| compound | symmetry | system | theory | remark | result |
|---|---|---|---|---|---|
| Sn₃Ge₃Si₂ | Pmm2 | Mn_Si defect (next to 2 Ge and 2 Sn), 1 in 8 | r2SCAN+rVV10 | doubtful: the moment doesn't fit the electron count, so bands are partly filled on this k-mesh | calculated HOMO-LUMO gap 0.000 eV |
| Ga8PAs5Sb2 | Pmm2 | - | LDA | - | calculated HOMO-LUMO gap 0.051 eV |
| Ga₄NAs₃ | Pm | S_As defect (site 1 of 3), 1 in 12 | HSE06 | - | calculated HOMO-LUMO gap 0.000 eV |
| InGa₃Sb₄ | Pmm2 | neutral V_Sb defect (next to 4 Ga), 32-atom cell | HSE06 | - | calculated HOMO-LUMO gap 0.000 eV |
| pyrite-type PbO₂ | - | - | sX-LDA | - | calculated HOMO-LUMO gap 0.000 eV |
| GaBAs2 | P3m1 | Cd substituting for Ga, 1 in 9 | HSE06 | - | calculated HOMO-LUMO gap 0.000 eV |
| ReGe5N6O3 | P1 | far pair | PBE0 | - | calculated HOMO-LUMO gap 2.323 eV; cell spin magnetic moment 2 μ_B; largest atomic spin magnetic moment 0.458 μ_B |
| Ga₃As₂Sb | R3 | neutral Ga_As defect (site 1 of 2), 24-atom cell | WC | - | calculated HOMO-LUMO gap 0.000 eV |
| zinc blende MgSe | F4̄3m | Rh_Mg defect, 3.7% Rh | LDA | - | calculated HOMO-LUMO gap 0.424 eV |
| Ca₂LaFeO₆ | R3̄ | neutral V_O defect, 40-atom cell | DD-RSH-CAM | not the ground state | calculated HOMO-LUMO gap 1.266 eV; cell spin magnetic moment 12 μ_B; largest atomic spin magnetic moment 3.837 μ_B |
| Cd₃HgS₃Se | Amm2 | Te_Se defect, 1 in 4 | vdW-DF3-opt1 | - | calculated HOMO-LUMO gap 0.060 eV |
| Zr3Au2Al | Fd-3m | - | WC | - | calculated HOMO-LUMO gap 0.000 eV |